At the r²SCAN+rVV10 level, zinc-blende-type GaN alloyed with Y at a cation fraction of 50% (fully relaxed, single Ga24Y24N48 SQS) (remark: the same calculation in HSE06 missed its lab check) shows a calculated bandgap (counting any defect levels) of 2.03 eV. According to HSE06 on r²SCAN+rVV10 geometries, a rutile TiO2/SiO2 (100) superlattice (2 and 2 cation planes in turn, stress-free, space group Pmn21) (remark: not checked against measurements) has a calculated bandgap of 3.27 eV. According to HSE06 on r²SCAN+rVV10 geometries, AlN in the flat-layer P6_3/mmc-type hexagonal structure (planarity imposed), with Zn on 4.17% and Hf on 4.17% of cation sites (fully relaxed, single Al44Zn2Hf2N48 SQS) (remark: this method missed its lab check) has a calculated bandgap (counting any defect levels) of 4.32 eV. At the HSE06 on r²SCAN+rVV10 geometries level, the ferroelectric orthorhombic phase of HfO2 with 12.5% Ce on cation sites, the dopants filling neighbouring cation layers perpendicular to [010] one after another (Hf28Ce4O64 supercell, zero stress) (remark: not checked against measurements) shows a calculated bandgap (counting any defect levels) of 3.93 eV. According to LDA, antipolar ZrO2 (orthorhombic, Pbca, No. 61) with cation-site occupancies of 6.25% La and 6.25% Gd and a compensating O-site vacancy fraction of 3.12% (fully relaxed, single Zr28La2Gd2O62 SQS) (remark: not checked against measurements; 4f levels left out) has a calculated bandgap (counting any defect levels) of 3.78 eV. According to PBEsol, Sc,P-codoped polar orthorhombic HfO2 (Pca2₁) with 9.38% Sc and 9.38% P on the cation sites (fully relaxed, single Hf26Sc3P3O64 SQS) (remark: not checked against measurements) has a calculated bandgap (counting any defect levels) of 3.86 eV. At the HSE06 on r²SCAN+rVV10 geometries level, orthorhombic antipolar HfO2 (space group No. 61, Pbca) containing dysprosium on 6.25% of its cation sites and charge-balancing oxygen vacancies on 1.56% of its O sites (fully relaxed, single Hf30Dy2O63 SQS) (remark: not checked against measurements; 4f levels left out) shows a calculated bandgap (counting any defect levels) of 5.51 eV. According to HSE06 on r²SCAN+rVV10 geometries, polar orthorhombic (Pca21) HfO2 with Mg on 3.12% of the cation sites and compensating vacancies on 1.56% of the O sites ((001) film with εxx = εyy = -2% in the film plane, one Hf31MgO63 SQS supercell, homogeneous reversal, former spacer layers carrying the polarization afterwards and former polar layers acting as spacers) has a calculated bandgap (at the transition state) of 5.71 eV. According to LDA, the layered hexagonal polymorph of Al0.75Sc0.25N (kept unbuckled) with beryllium on 12.5% of the metal sites and 4.17% of the nitrogen sites vacant for charge balance (fully relaxed, single Al30Sc12Be6N46 SQS) (remark: the same calculation in HSE06 missed its lab check) has a calculated bandgap (counting any defect levels) of 1.51 eV. According to HSE06 on r²SCAN+rVV10 geometries, rutile TiO2 with 1 Ti replaced by Al and 1 interstitial hydrogen in a supercell of 8 formula units (lowest-energy config. found, fully strained (110) epi film on SnO2, SG P1) (remark: not checked against measurements) has a calculated bandgap of 3.93 eV. At the HSE06 on r²SCAN+rVV10 geometries level, polar orthorhombic (Pca21) Hf0.5Zr0.5O2 with Ga on 6.25% of the cation sites and compensating vacancies on 1.56% of the O sites ((001) film with εxx = εyy = +1% in the film plane, one Hf15Zr15Ga2O63 SQS supercell, homogeneous reversal via space group Pbcm, O atoms traversing the cation planes) shows a calculated bandgap (at the transition state) of 4.79 eV. According to DD-PBE0 on r²SCAN+rVV10 geometries, anatase-type TiO2 containing 1 interstitial H and 1 O-site N for every 16 formula units (cell relaxed to zero stress, most favorable configuration found, in space group Pm) (remark: not checked against measurements) has a calculated bandgap of 3.23 eV.